DFT results

formula; symmetry; case; method; substitution energy [eV]
rock-salt InN; Fm-3m; Zn substituting for In, 1 in 16; PBEsol; 1.1